First-principles data

1. Cu2CoIrS4 in Pm: LDA (remark: doubtful: it includes the strain energy of another functional's geometry) ΔE_mix vs. P21/m CuIrS₂ and P21/m CuCoS₂ 14.56 meV/atom